{"compound": "orthorhombic LaNi2GeN", "space_group": "Cmcm", "method": "DFT-r2SCAN", "plasma frequency [eV]": 2.74, "rms Fermi velocity [×10⁵ m/s]": 2.96, "resistivity times mean free path [×10⁻¹⁶ Ω m²]": 20.6, "lowest plasma frequency [eV]": 2.60, "highest plasma frequency [eV]": 2.94, "resistivity times mean free path along best axis [×10⁻¹⁶ Ω m²]": 17.9}
{"compound": "orthorhombic Cr-Ru compound CrRu", "space_group": "Cmmm", "method": "DFT-r2SCAN", "plasma frequency [eV]": 2.51, "rms Fermi velocity [×10⁵ m/s]": 2.00, "resistivity times mean free path [×10⁻¹⁶ Ω m²]": 17.9, "lowest plasma frequency [eV]": 2.40, "highest plasma frequency [eV]": 2.67, "resistivity times mean free path along best axis [×10⁻¹⁶ Ω m²]": 15.6}